[DFT (PBEsol)] Zr4InGeN2 in P-6m2: single-crystal elastic constant C33 = 243.3 GPa, single-crystal elastic constant C44 = 102.8 GPa, Poisson's ratio from the Hill-averaged bulk and shear moduli = 0.276, longitudinal sound speed in the polycrystalline material = 5.967 km s⁻¹, vt (polycrystal) = 3.320 km s⁻¹, Debye temperature (elastic) = 434.5 K
[DFT (r2SCAN)] trigonal Be6S5O in No. 157, +1.6% biaxial (0001) strain at constant perpendicular cell length: low-frequency dielectric constant = 8.0